Calculated properties

| crystal | system | method | remark | mean nearest-neighbor distance of I [Å] | displacement of I from the lattice site [Å] | mean nearest-neighbor distance of the replaced atom in the undoped host [Å] |
|---|---|---|---|---|---|---|
| 2H-MoSe2 (P63/mmc) with 6.25% of the Se atoms replaced by I (2.0×10²¹ cm⁻³) | bulk layered crystal, periodic array of neutral dopants, at the undoped r2SCAN+rVV10 lattice, site symmetry 3m | r2SCAN+rVV10 | not checked against measurements | 2.780 | 0.25 | 2.530 |